Computed values

m-hafnia, Y–Nb defect pair (YHf–NbHf), charge 0, atom: O with 1 Nb at 1.89 Å, 1 Hf at 2.17 Å and 1 Y at 2.24 Å, 1.9 Å from the defect by r²SCAN => Bader charge of O (ground state) -1.21 e, change in the Bader charge of O (from the perfect crystal) 0.08 e